Calculated properties

Task: estimate the HSE12 result for Pt substituting for Pd (next to 10 Pd and 2 Te) in Pd7Te in Fm-3m (14.3% Pt).
Answer: DOS within ~0.4 eV of EF 0.683 states/eV per atom